Calculations on a shorted capacitor of polar (Pca21) Hf0.5Zr0.5O2 (001) between W(110) electrodes (8 cation planes thick, ordered alloy, bcc W strained to fit the film, abrupt single-domain model, polarization counted from cubic fluorite, polarized from bottom to top, with one added H atom in the top electrode, one per 79 Å², neutral cell) with RPBE on r2SCAN+rVV10 geometries (remark: not checked against measurements) yield a formation energy of the added H (relative to H2 at 0 K, uncorrected) of 0.71 eV.